{"formula": "pristine Si(001)(2×1)", "case": "band of the Ge-Si stretch of SiH bonded to two Cl and Ge (mixed with the motion of the slab's own bonds; one mode per cell) at the reacting site after the step SiH2Cl2(g) → SiHCl2* + H* (at the two atoms of one dimer (bare Si and bare Ge)), 2.4 nm² surface cell", "xc": "rev-vdW-DF2", "remark": "not checked against measurements; the product may have lower forms", "out-of-plane IR intensity per cell [km/mol]": 0.1}
{"formula": "α-cristobalite SiO2(101) surface with 4.9 single silanol groups per nm²", "case": "band of the O-H stretch of weakly hydrogen-bonded OH bonded to Si (3 modes per cell) at the reacting site before the step O-H* + Hf(OMe)4 → O-Hf(OMe)3* + MeOH, 1.6 nm² surface cell", "xc": "PBEsol", "remark": "not checked against measurements", "out-of-plane IR intensity per cell [km/mol]": 43}